HSE06 predicts that orthorhombic Ga3AlNi4Ca2 in C222, orthorhombic (remark: doubtful: it includes the strain energy of another functional's geometry) has an excess enthalpy over a mechanical mixture of I4/mmm CaNi2Ga2 and I4/mmm CaNi2Al2 of -0.114 meV/atom.